Simulation summary

Task: estimate the HSE06 ΔSCF on r²SCAN+rVV10 geometries result for a surface Zr atom (bonded to 6 O, and to C of the adsorbate; 1.5 Å below the adsorbate-free surface's top heavy atom) beside intact adsorbed HfCp(NMe2)3 on pristine (-111) facet of m-ZrO2 (θ = 0.75 nm⁻²) (remark: its lab check passed, but had no case like this; less sure for a transition metal in a compound).
Answer: Zr 3d5/2 chemical shift referenced to the substrate's own Zr 3d5/2 line 0.00 eV